{"compound": "Pd2HgIn", "space_group": "Pm-3m", "method": "DFT (r2SCAN)", "shear modulus μ [GPa]": 19, "modulus of elasticity [GPa]": 54}
{"compound": "CrTiV3N5", "space_group": "Imm2", "method": "DFT (PBE)", "shear modulus μ [GPa]": 249, "modulus of elasticity [GPa]": 594}
{"compound": "Zn2MnO4", "space_group": "Imma", "method": "DFT (PBE)", "shear modulus μ [GPa]": 62, "modulus of elasticity [GPa]": 163}
{"compound": "NbMo2B6", "space_group": "P6/mmm", "method": "DFT (r2SCAN)", "shear modulus μ [GPa]": 112.7, "modulus of elasticity [GPa]": 301}
{"compound": "Ti3MoB6", "space_group": "Amm2", "method": "DFT (r2SCAN)", "shear modulus μ [GPa]": 248, "modulus of elasticity [GPa]": 569}
{"compound": "TiFeH2", "space_group": "Cmmm", "system": "no spin", "method": "DFT (r2SCAN)", "shear modulus μ [GPa]": 79, "modulus of elasticity [GPa]": 211}
{"compound": "LaCoSn", "space_group": "Pnma", "method": "DFT (PBE)", "shear modulus μ [GPa]": 35, "modulus of elasticity [GPa]": 89}
{"compound": "Fe2VSb3O12", "space_group": "I4_1md", "method": "r2SCAN+U", "shear modulus μ [GPa]": 104, "modulus of elasticity [GPa]": 268}
{"compound": "WMoO6", "space_group": "P2_1/c", "method": "r2SCAN+U", "shear modulus μ [GPa]": 47.3, "modulus of elasticity [GPa]": 101}
{"compound": "CaFe2P2", "space_group": "I4/mmm", "system": "non-spin-polarized", "method": "DFT (r2SCAN)", "shear modulus μ [GPa]": 86, "modulus of elasticity [GPa]": 201}
{"compound": "SrCaOs4As4", "space_group": "P4/mmm", "system": "non-spin-polarized", "method": "DFT (r2SCAN)", "shear modulus μ [GPa]": 48, "modulus of elasticity [GPa]": 124}
{"compound": "GdPd2Hg", "space_group": "Fm-3m", "method": "DFT (r2SCAN)", "shear modulus μ [GPa]": 14, "modulus of elasticity [GPa]": 41}